First-principles data

Within r²SCAN0, F48In7PbSc7Zr (P1) is found to have an E_form of -3.6 eV/atom.

AsRbS5Se (Pmn2_1) was studied in r²SCAN+rVV10, where its E_form equals -0.3 eV/atom.

beta-pentalithium aluminate was studied in r²SCAN, where its E_form equals -2.4 eV/atom.

Tl5Cu4Sc10S20 (Cmcm) was studied in r²SCAN+rVV10, where its E_form equals -1.6 eV/atom.